Calculated properties

ωB97X-D3(BJ) predicts that the transition state for the gas-phase protolysis reaction InH2(CH3) + H2 → InH3 + CH4 (singlet path) has a d(H–C) of the forming bond of 1.52 Å and a Mayer bond order of the forming H-C bond of 0.34.
ωB97M-V/SMD//B3LYP-D4 predicts that the combined attack of HF(aq) and H3O⁺(aq) that cleaves the Si–N bond in silicon nitride modeled as the cluster Si(NH2)3-NHSiF3 (3 further explicit waters, etchant at 1 mol/L, its parts already together, associative path) (remark: this method missed its lab check; no saddle was found, so a constrained structure stands in for it) has an electronic energy of TS1 (Si–F bond formation and 2 H transfers) relative to the separated reactants of -88.0 kJ/mol.
PBEsol on r²SCAN geometries predicts that Ta substituting for Rh in RhSi [Pnma, no. 62] (remark: not checked against measurements; may not be converged with the cell's size) has a dissolution energy of Ta with elemental bulk Ta and Rh as reference states of 2.07 eV.
LAK ΔSCF on r²SCAN geometries predicts that a Ga atom (neighbours O at 1.87, 1.89 and 1.92 Å; H at 1.68 and 1.79 Å; nearest metal Ga at 3.15 Å; 1.59 Å from the defect) at an O vacancy holding two H (charge 0; as two H on metals; the missing O was bonded to 2 In and 2 Ga; nearest metals Ga at 1.6 Å, Ga at 1.9 Å, In at 2.9 Å, In at 3.4 Å and In at 3.5 Å) in amorphous In-Ga-Zn oxide (In:Ga:Zn = 3:2:1) (remark: not checked against measurements; a learned potential made the glass; includes a lasting rearrangement of the glass) has a Ga 2p core-level shift (CLS) from the mean Ga binding energy in the pristine film of 0.23 eV.
harmonic transition-state theory on RPBE//rev-vdW-DF2 predicts that the reaction cyclo[CH2CH2CHCHCH]* → CpH* + H* on Ir(100) has a log10 of the forward rate constant in s⁻¹ at 200 °C of 11.7, a log10 of the forward rate constant in s⁻¹ at 300 °C of 12.0, a log10 of the forward rate constant in s⁻¹ at 400 °C of 12.2 and a log10 of the reverse rate coefficient in s⁻¹ per surface site at 300 °C, for unit coverages of the reacting species of 5.2.
r²SCAN predicts that an O atom (bonded to 2 In and 2 Ga; 3.19 Å from the defect) at an O vacancy (charge 0; the missing O was bonded to 2 In and 1 Ga; nearest metals In at 1.6 Å, Ga at 1.8 Å, In at 2.7 Å, Ga at 3.0 Å and Ga at 3.3 Å) in amorphous In-Ga oxide (In:Ga = 1:2) (remark: such values missed their lab check; a learned potential made the glass) has an electric quadrupole coupling constant C_Q of the O-17 nucleus of 2.71 MHz and an asymmetry η_Q of the quadrupole coupling tensor of 0.60.
r²SCAN ΔSCF gives an O atom (of a hydroxyl; neighbours In at 2.14 Å (which has 6 O), In at 2.25 Å (6 O), In at 2.30 Å (6 O); H at 0.989 Å; 0.99 Å from the defect) at interstitial H (charge +1; as a hydroxyl; nearest metals In at 2.4 Å, In at 2.6 Å, In at 2.7 Å, In at 2.8 Å and In at 3.1 Å) in amorphous In-Ga-Zn oxide (In:Ga:Zn = 10:1:1) (remark: a learned potential made the glass; without the cell's charged background, about 0.2 eV higher per unit of positive charge) an O 1s core-level shift (CLS) from the mean O binding energy in the pristine film of 1.90 eV.
r²SCAN gives Cl diffusion along the Σ7 (111) twist grain boundary in fcc Cu (remark: this method missed its lab check) an energy difference between substitutional Cl and the most stable state of Cl there of 0.00 eV, a relative energy of the substitutional Cl–vacancy pair on Cu sites, referenced to the most stable Cl state there of 0.08 eV and a ΔE of the Cl interstitial or interstitialcy vs. the most stable Cl configuration there of 1.68 eV.
rev-vdW-DF2 predicts that the reaction Hf(MeCp)* + H* → Hf* + MeCpH* on Si-terminated HfSi(210) (axes b < c < a) (MeCpH: 1-methylcyclopentadiene) (remark: this method puts whole depositions too far uphill) has a reaction energy for separately adsorbed reactants and products of 2.09 eV.
r²SCAN-D4/SMD//B3LYP-D4 gives neutral hydrolysis in water of the Si–C linkage in Si(OH)3–C6H5 (cluster model of a low-k film as made or after plasma exposure) (3 further explicit waters, in pure water, direct path with no adduct) (remark: this method missed its lab check) an activation free energy at 25 °C (largest rise from the reactants or any earlier minimum) of 142.5 kJ/mol and a log10 of the per-bond transition state theory rate in s⁻¹ at 25 °C in pure H2O of -12.2.
harmonic transition-state theory on r²SCAN+rVV10//rev-vdW-DF2 predicts that the fragmentation of surface-bound SiH3N(CH3)2 into N(CH3)2 and SiH3 adsorbates on Si-terminated NbSi2(10-12) after preadsorption of 16.9 × 10¹⁴ Nb atoms/cm² (1.53 nm² cell) (remark: the same calculation in rev-vdW-DF2 missed its lab check on clean surfaces' barriers; the surface itself rearranges; the layer rearranges into a lower form than its reference; an adsorbed state may be short-lived; it may split as it lands; counts from the reactant's rearranged layer; the layer is metastable; only an estimate, as no saddle converged; may be too fast, as any rise to the separated fragments isn't counted) has a log10 of the forward rate constant in s⁻¹ at 200 °C of 12.4, a log10 of the forward rate constant in s⁻¹ at 300 °C of 12.4 and a log10 of the forward rate constant in s⁻¹ at 400 °C of 12.5.
ωB97M-V//r²SCAN+rVV10 predicts that the ligand transfer F* + SiHCl(CH3)2 → H* + SiFCl(CH3)2, which hands H to a top In atom (originally bonded to 6 F) on InF3(01-12) (1.17 nm² cell) (remark: r2SCAN+rVV10 missed its lab check on barriers; other bonds change too) has an activation barrier from an intermediate of 0.41 eV, a transition-state energy vs. reactants at infinite separation of -0.17 eV, an E_TS − E_products(ads) of 0.88 eV and an overall barrier including desorption (largest rise from any state to a later one) of 0.90 eV.